Compound, Symmetry, Case, expt., Functional, Result
SnAu, "R-3m, No. 166", -, "SnAu (hexagonal, P63/mmc): formation enthalpy -30.5 kJ/mol (298 K)", DFT (PBEsol), formation energy per atom -0.15 eV/atom
C2N4O4Te3, "C2/c, No. 15", uniaxial [010] strain of -2.4%, -, DFT (r2SCAN), computed E_gap 0.80 eV